Simulation summary

PbPd3O6 (space group #65); r2SCAN (remark: the magnetic order is undecided); largest atomic moment: 0.08 μB; magnetisation: 0.05 T; size of the spin polarisation at Fermi level: 16 %; lead of parallel spins over the best other order: 2 meV per magnetic atom